| compound | symmetry | system | method | remark | CBM effective mass [m_0] |
|---|---|---|---|---|---|
| C8H4N2O2 | P21/c | - | rVV10 | - | 2.75 |
| GaAl5P4As2 | #8 | ε_biax = +2% in the (001) plane, all other strains zero | DFT (LDA) | - | 0.21 |
| rhombohedral LaAlO3 | R-3c | +2.4% shear strain between [1-100] and [11-20] | MGGAC | - | 0.62 |
| ordered Hf0.125Ti0.875O2 | #1 | ε_[001] = -2%, uniaxial | GFN1-xTB (tight binding) | doubtful | 3.14 |
| ScInGaAlAs4 | #6 | 1 GPa | AM05 | - | 0.10 |
| AgAlSTe | #1 | P1-ordered, unlike-pair fraction 58% | PBEsol+D3(BJ) | - | 0.18 |
| MgCd3Zn2Se6 | #8 | (001)-plane biaxial strain: -0.5% | DFT-r2SCAN | - | 0.13 |
| Mg2MoO5 | #5 | - | DFT-r2SCAN | doubtful | 3.12 |